We ran LAK on r²SCAN geometries on an O atom (bonded to 4 Zn at 1.88 to 2.01 Å) in a-InGaZnO (In:Ga:Zn = 5:1:6) (pristine, quenched model 6) (remark: such values missed their lab check; a learned potential made the glass) and found that its ¹⁷O NMR quadrupolar coupling parameter C_Q is 2.49 MHz. We ran RPBE on rescaled rev-vdW-DF2 geometries on near-surface diffusion of atomic F into the Mo(100) slab (θ_F = 10.1 nm⁻² (8 atoms/cell), least-bound adatom, IS: lowest on-surface minimum, FS: lowest subsurface minimum at depth ≤ 2.15 Å, rest of the adlayer still adsorbed) (remark: not checked against measurements; a lower route may have been missed; the saddle leads to a state with another adatom moved) and found that its zero-point-exclusive overall barrier height is 4.31 eV. When an H atom (of a hydroxyl; nearest O at 0.992 and 1.79 Å; its O has Zn at 2.02 Å (which has 4 O), In at 2.18 Å (6 O), In at 2.37 Å (6 O)) at interstitial H (charge +1; as a hydroxyl; nearest metals Zn at 2.4 Å, In at 2.6 Å, In at 2.7 Å, In at 3.0 Å and In at 3.1 Å) in amorphous In-Zn-O with In:Zn = 5:1 is calculated with DFT-r2SCAN (remark: such values missed their lab check, which had only other elements; a learned potential made the glass), the ²H QCC (C_Q) is 0.214 MHz and the electric-field-gradient (EFG) asymmetry η is 0.06. When cyclo[CH2CH2CH2CH2CH2CH2CH2CH2]* + * → cyclo[CH2CH2CH2CH2CH2CH2CH2CH]* + H* over Rh(100) is calculated with r²SCAN+rVV10//rev-vdW-DF2 (remark: the same calculation in rev-vdW-DF2 missed its lab check), the forward activation barrier from the adsorbed reactant is 0.45 eV and the ETS relative to the gas-phase reactant is -0.71 eV.